Computed values

Hf-Zr-Nb-Sn compound HfZrNb2Sn2 in I4mm, (100) facet, 8.0 Å film; BLYP; E_vac − E_F 3.4 eV
Ba2Ir2BGe2 in C2/m, (010) surface, 4.3 Å film; GGA-PBEsol; E_vac − E_F 3.5 eV
Fe-Co-Pt compound FeCo4Pt in P6/mmm, (10-10) facet, 13.8 Å film; r²SCAN; E_vac − E_F 4.3 eV
Sr-Pd-In compound SrPdIn in P-62m, (10-10) facet, 13.0 Å film; GGA-PBEsol; E_vac − E_F 2.6 eV
strontium magnesium gold germanide SrMgAu2Ge2 in P-3m1, (11-20) facet, 11.1 Å film; GGA-PBEsol; E_vac − E_F 4.0 eV
Y-Ga compound YGa4 in Imma, (100) facet, 8.8 Å film; rMS-RPBEl; E_vac − E_F 3.8 eV
ScPt2In, (110) film, about 7 Å thick; v2-sregTM; E_vac − E_F 4.3 eV
Rh-Ag-Zn compound RhAg2Zn5 in I4/mmm, (100) facet, 3.9 Å film; r²SCAN; E_vac − E_F 4.0 eV
Co-Pt-Cu compound CoPt2Cu in R-3m, (10-10) facet, 7.8 Å film; GGA-PBEsol; E_vac − E_F 5.2 eV
indium bismuth telluride In2BiTe in Cmcm, (001) facet, 6.1 Å film; HSE; E_vac − E_F 4.6 eV
Co-Cu compound Co5Cu in P-6m2, (11-20) facet, 6.2 Å film; HISS (remark: doubtful: the run may have ended in a false, metastable or unconverged electronic or spin state); E_vac − E_F 4.2 eV
hafnium silver germanide HfAgGe2 in P4/nmm, (100) facet, 3.8 Å film; rev-vdW-DF2; E_vac − E_F 4.8 eV